First-principles data

| Crystal | Space group | System | Method | Remark | Surface energy [J/m2] |
|---|---|---|---|---|---|
| Y5SiSe5(100) slab | C2/m, no. 12 | 18.2 Å thick film | MS-B86bl | doubtful: it includes the strain energy of another functional's geometry | 1.10 |